compound & symmetry & system & theory & RPA adsorption energy of F [eV] \\
\hline
iridium niobium nitride Ir$_{2}$Nb$_{4}$N$_{3}$ & R3m, rhombohedral & (0001) face, sites: 1 & RPA, on RPBE's structures & 0.55 \\
titanium gold carbide Ti$_{3}$Au$_{2}$C$_{2}$ & R$\bar{3}$m, rhombohedral & (0001) face, sites: 1 & RPA, on RPBE's structures & 0.35 \\